According to r²SCAN+rVV10 with HSE06 band edges, the tetragonal K2HgO2 (001)/monoclinic Ta2O5 (110) heterojunction, lattice match 2 has a valence band discontinuity ΔEv (positive if higher in the film) of 0.290 eV and a conduction band discontinuity ΔEc (positive if higher in the film) of -1.11 eV.
At the r²SCAN+rVV10 with HSE06 band edges level, the cubic Ca3SnO (100)/tetragonal SnO2 (100) heterojunction shows a valence band discontinuity ΔEv (positive if higher in the film) of 4.26 eV and a conduction band discontinuity ΔEc (positive if higher in the film) of 1.65 eV.
At the r²SCAN+rVV10 with HSE06 band edges level, the orthorhombic Ag2GeO3 (011)/tetragonal SnO2 (100) heterojunction shows a valence band discontinuity ΔEv (positive if higher in the film) of 1.53 eV and a conduction band discontinuity ΔEc (positive if higher in the film) of -0.0863 eV.
At the r²SCAN+rVV10 with HSE06 band edges level, R-3m Bi2GeTe4(0001) on Pnma MoO3(100) shows a valence band discontinuity ΔEv (positive if higher in the film) of 3.07 eV and a conduction band discontinuity ΔEc (positive if higher in the film) of 0.207 eV.